Q: What does r2SCAN meta-GGA give for Sm3TaO7 (Ama2)?
A: The maximum thickness-extensional electromechanical coupling k_t² is 29.1 %, the maximum longitudinal piezoelectric strain coefficient is 38.6 pC/N, the piezoelectric coefficient e_33 along the direction of its maximum is 4.28 C/m2, the highest e31,f of a substrate-clamped film is 2.37 C/m2, the highest longitudinal piezoelectric g constant is 81.2 mV m/N and the maximum piezoelectric energy-harvesting FOM (e31,f)²/(ε_0ε_r) is 17.2 GPa.

Task: estimate the r2SCAN meta-GGA result for LiBaIrH6 (R3m).
Answer: maximum thickness-extensional electromechanical coupling k_t² 17.1 % and piezoelectric coefficient e_33 along the direction of its maximum 1.12 C/m2

Task: estimate the r2SCAN meta-GGA result for KVOF4 (Pna21).
Answer: maximum thickness-extensional electromechanical coupling k_t² 3.6 %, piezoelectric coefficient e_33 along the direction of its maximum 0.24 C/m2, highest e31,f of a substrate-clamped film 0.19 C/m2, maximum piezoelectric energy-harvesting FOM (e31,f)²/(ε_0ε_r) 0.6 GPa and d_h 8.7 pC/N

Task: estimate the r2SCAN meta-GGA result for NaAlSiS4 (I-4).
Answer: maximum thickness-extensional electromechanical coupling k_t² 5.0 %, maximum longitudinal piezoelectric strain coefficient 18.3 pC/N, piezoelectric coefficient e_33 along the direction of its maximum 0.43 C/m2, highest e31,f of a substrate-clamped film 0.76 C/m2, highest longitudinal piezoelectric g constant 230.2 mV m/N and maximum piezoelectric energy-harvesting FOM (e31,f)²/(ε_0ε_r) 7.6 GPa

Task: estimate the r2SCAN meta-GGA result for wurtzite LiF.
Answer: maximum thickness-extensional electromechanical coupling k_t² 24.9 %, maximum longitudinal piezoelectric strain coefficient 31.2 pC/N, piezoelectric coefficient e_33 along the direction of its maximum 0.98 C/m2, highest longitudinal piezoelectric g constant 376.6 mV m/N, d_h 4.7 pC/N and highest piezoelectric charge constant in shear 36.3 pC/N

Task: estimate the r2SCAN meta-GGA result for GaSbO3 (Pc).
Answer: maximum thickness-extensional electromechanical coupling k_t² 14.2 %, maximum longitudinal piezoelectric strain coefficient 29.3 pC/N, piezoelectric coefficient e_33 along the direction of its maximum 1.59 C/m2, highest e31,f of a substrate-clamped film 1.67 C/m2, highest longitudinal piezoelectric g constant 143.9 mV m/N and maximum piezoelectric energy-harvesting FOM (e31,f)²/(ε_0ε_r) 17.9 GPa

Q: What does r2SCAN meta-GGA give for BaCO3 (R3m)?
A: The maximum thickness-extensional electromechanical coupling k_t² is 14.7 %, the maximum longitudinal piezoelectric strain coefficient is 23.4 pC/N, the piezoelectric coefficient e_33 along the direction of its maximum is 0.60 C/m2, the highest longitudinal piezoelectric g constant is 334.1 mV m/N, the d_h is 16.6 pC/N and the highest piezoelectric charge constant in shear is 21.4 pC/N.

Task: estimate the r2SCAN meta-GGA result for zinc-blende MgS.
Answer: maximum thickness-extensional electromechanical coupling k_t² 2.1 %, maximum longitudinal piezoelectric strain coefficient 5.4 pC/N, piezoelectric coefficient e_33 along the direction of its maximum 0.35 C/m2, highest e31,f of a substrate-clamped film 0.31 C/m2, highest longitudinal piezoelectric g constant 93.0 mV m/N and maximum piezoelectric energy-harvesting FOM (e31,f)²/(ε_0ε_r) 1.7 GPa

Task: estimate the r2SCAN meta-GGA result for Hf3GeO8 (P2).
Answer: maximum thickness-extensional electromechanical coupling k_t² 6.0 %, maximum longitudinal piezoelectric strain coefficient 26.6 pC/N, piezoelectric coefficient e_33 along the direction of its maximum 1.64 C/m2, highest e31,f of a substrate-clamped film 3.03 C/m2, highest longitudinal piezoelectric g constant 98.1 mV m/N and maximum piezoelectric energy-harvesting FOM (e31,f)²/(ε_0ε_r) 33.3 GPa

Task: estimate the r2SCAN meta-GGA result for NaIn(OH)4 (P1).
Answer: maximum thickness-extensional electromechanical coupling k_t² 7.4 % and piezoelectric coefficient e_33 along the direction of its maximum 0.60 C/m2

Q: What does r2SCAN meta-GGA give for CsNbMoO6 (Cc)?
A: The maximum thickness-extensional electromechanical coupling k_t² is 35.8 %, the maximum longitudinal piezoelectric strain coefficient is 65.7 pC/N, the piezoelectric coefficient e_33 along the direction of its maximum is 3.72 C/m2, the highest e31,f of a substrate-clamped film is 4.44 C/m2, the highest longitudinal piezoelectric g constant is 114.5 mV m/N and the maximum piezoelectric energy-harvesting FOM (e31,f)²/(ε_0ε_r) is 45.7 GPa.

Q: What does r2SCAN meta-GGA give for NaSbF6 (P312)?
A: The maximum thickness-extensional electromechanical coupling k_t² is 0.1 %, the maximum longitudinal piezoelectric strain coefficient is 6.7 pC/N, the piezoelectric coefficient e_33 along the direction of its maximum is 0.03 C/m2, the highest e31,f of a substrate-clamped film is 0.20 C/m2, the highest longitudinal piezoelectric g constant is 190.0 mV m/N and the maximum piezoelectric energy-harvesting FOM (e31,f)²/(ε_0ε_r) is 1.2 GPa.

Task: estimate the r2SCAN meta-GGA result for ferroelectric NaNO2.
Answer: maximum thickness-extensional electromechanical coupling k_t² 1.1 %, maximum longitudinal piezoelectric strain coefficient 8.9 pC/N, piezoelectric coefficient e_33 along the direction of its maximum 0.11 C/m2, highest e31,f of a substrate-clamped film 0.22 C/m2, highest longitudinal piezoelectric g constant 248.8 mV m/N and maximum piezoelectric energy-harvesting FOM (e31,f)²/(ε_0ε_r) 1.4 GPa

Task: estimate the r2SCAN+rVV10 result for LiNd3SiSe4S3 (P63).
Answer: maximum thickness-extensional electromechanical coupling k_t² 23.8 %, piezoelectric coefficient e_33 along the direction of its maximum 1.62 C/m2, highest e31,f of a substrate-clamped film 2.27 C/m2, maximum piezoelectric energy-harvesting FOM (e31,f)²/(ε_0ε_r) 23.6 GPa, d_h 16.2 pC/N and maximum thickness-shear electromechanical coupling coefficient k² 33.9 %

Q: What does r2SCAN meta-GGA give for wurtz-stannite Li2CdSiS4?
A: The maximum thickness-extensional electromechanical coupling k_t² is 2.2 %, the maximum longitudinal piezoelectric strain coefficient is 6.8 pC/N, the piezoelectric coefficient e_33 along the direction of its maximum is 0.35 C/m2, the highest e31,f of a substrate-clamped film is 0.34 C/m2, the highest longitudinal piezoelectric g constant is 96.1 mV m/N and the maximum piezoelectric energy-harvesting FOM (e31,f)²/(ε_0ε_r) is 1.7 GPa.

Task: estimate the r2SCAN meta-GGA result for aluminogermanate sodalite Li4Al3Ge3O12I.
Answer: maximum thickness-extensional electromechanical coupling k_t² 0.7 %, maximum longitudinal piezoelectric strain coefficient 2.4 pC/N, piezoelectric coefficient e_33 along the direction of its maximum 0.19 C/m2, highest e31,f of a substrate-clamped film 0.17 C/m2, highest longitudinal piezoelectric g constant 49.6 mV m/N and maximum piezoelectric energy-harvesting FOM (e31,f)²/(ε_0ε_r) 0.6 GPa

Task: estimate the r2SCAN meta-GGA result for VO2F (Cc).
Answer: maximum thickness-extensional electromechanical coupling k_t² 53.0 %, maximum longitudinal piezoelectric strain coefficient 53.3 pC/N, piezoelectric coefficient e_33 along the direction of its maximum 2.16 C/m2, highest longitudinal piezoelectric g constant 305.4 mV m/N, d_h 41.8 pC/N and highest piezoelectric charge constant in shear 77.9 pC/N

Q: What does r2SCAN meta-GGA give for CsAsF4 (P21)?
A: The maximum thickness-extensional electromechanical coupling k_t² is 5.3 %, the piezoelectric coefficient e_33 along the direction of its maximum is 0.24 C/m2, the highest e31,f of a substrate-clamped film is 0.21 C/m2, the maximum piezoelectric energy-harvesting FOM (e31,f)²/(ε_0ε_r) is 0.9 GPa, the d_h is 5.4 pC/N and the algebraically smallest principal piezoelectric strain constant under a polar-axis field is -11.8 pC/N.

Q: What does r2SCAN meta-GGA give for SrO (P-6m2)?
A: The maximum thickness-extensional electromechanical coupling k_t² is 0.0 %, the maximum longitudinal piezoelectric strain coefficient is 0.2 pC/N, the piezoelectric coefficient e_33 along the direction of its maximum is 0.02 C/m2, the highest longitudinal piezoelectric g constant is 1.6 mV m/N, the d_h is 0.0 pC/N and the highest piezoelectric charge constant in shear is 0.3 pC/N.

Q: What does r2SCAN meta-GGA give for BaNdO(BO3) (P-6m2)?
A: The maximum thickness-extensional electromechanical coupling k_t² is 9.5 %, the maximum longitudinal piezoelectric strain coefficient is 29.2 pC/N, the piezoelectric coefficient e_33 along the direction of its maximum is 2.31 C/m2, the highest e31,f of a substrate-clamped film is 3.47 C/m2, the highest longitudinal piezoelectric g constant is 64.8 mV m/N and the maximum piezoelectric energy-harvesting FOM (e31,f)²/(ε_0ε_r) is 34.5 GPa.

Q: What does r2SCAN meta-GGA give for ZnInGaO4 (R3m)?
A: The maximum thickness-extensional electromechanical coupling k_t² is 1.4 %, the maximum longitudinal piezoelectric strain coefficient is 4.3 pC/N, the piezoelectric coefficient e_33 along the direction of its maximum is 0.66 C/m2, the highest longitudinal piezoelectric g constant is 37.0 mV m/N, the d_h is 0.3 pC/N and the highest piezoelectric charge constant in shear is 6.3 pC/N.

Q: What does r2SCAN+rVV10 give for K3LiI4 (R3m)?
A: The maximum thickness-extensional electromechanical coupling k_t² is 1.7 %, the maximum longitudinal piezoelectric strain coefficient is 8.1 pC/N, the piezoelectric coefficient e_33 along the direction of its maximum is 0.14 C/m2, the highest longitudinal piezoelectric g constant is 188.9 mV m/N, the d_h is 7.3 pC/N and the highest piezoelectric charge constant in shear is 15.7 pC/N.

Task: estimate the r2SCAN meta-GGA result for beta-NaFeO2-type LiInSe2.
Answer: maximum thickness-extensional electromechanical coupling k_t² 1.1 %, maximum longitudinal piezoelectric strain coefficient 5.6 pC/N, piezoelectric coefficient e_33 along the direction of its maximum 0.23 C/m2, highest e31,f of a substrate-clamped film 0.22 C/m2, highest longitudinal piezoelectric g constant 73.0 mV m/N and maximum piezoelectric energy-harvesting FOM (e31,f)²/(ε_0ε_r) 0.6 GPa

Q: What does r2SCAN meta-GGA give for BaNb2O6 (R3m)?
A: The maximum thickness-extensional electromechanical coupling k_t² is 32.3 %, the maximum longitudinal piezoelectric strain coefficient is 24.5 pC/N, the piezoelectric coefficient e_33 along the direction of its maximum is 3.47 C/m2, the highest e31,f of a substrate-clamped film is 1.64 C/m2, the highest longitudinal piezoelectric g constant is 97.4 mV m/N and the maximum piezoelectric energy-harvesting FOM (e31,f)²/(ε_0ε_r) is 6.3 GPa.